| compound | system | functional | remark | result |
|---|---|---|---|---|
| an O vacancy with added F near the interface of orthorhombic Hf0.5Zr0.5O2(100) on amorphous SiO2 | 5.7 Å into the amorphous SiO2 from interface 1 | TASK | one site in one model; one charge is only metastable; the same calculation in HSE06 missed its lab check | (0/-1) charge transition level above the VBM of orthorhombic Hf₀.₅Zr₀.₅O₂ 5.29 eV |
| missing oxygen atom near the interface of o-Hf₀.₅Zr₀.₅O₂(100) on a-Al₂O₃ | 1.0 Å from interface 2 in a-Al₂O₃, coordinated by 2 Al and 1 Zr | hybrid DFT (HSE06) | one site in one model; a lower structure may be missing; this method missed its lab check | (+2/+1) charge transition level above the VBM of orthorhombic Hf₀.₅Zr₀.₅O₂ 3.38 eV; (+2/+1) transition level below the conduction band minimum of orthorhombic Hf₀.₅Zr₀.₅O₂ 2.19 eV; (+2/+1) charge transition level above the a-Al₂O₃ VBM 2.94 eV; EC − Et (+2/+1, a-Al₂O₃) 2.49 eV |